- ZrGe₂O₆ (space group #162), (10-11) facet, 12.4-Å-thick slab: HSEsol (remark: doubtful: it includes the strain energy of another functional's geometry) surface energy 1.3 J/m²
- ZnRhCa (space group #62), (010) facet, 13.1-Å-thick slab: DFT-r2SCAN surface energy 1.1 J/m²
- Co₃Ru (space group #164), (10-10) facet, 8.9-Å-thick slab: DFT-r2SCAN surface energy 2.2 J/m²
- Al₂PtIrMg₄ (space group #187), (11-20) facet, 8.6-Å-thick slab: DFT-r2SCAN surface energy 1.4 J/m²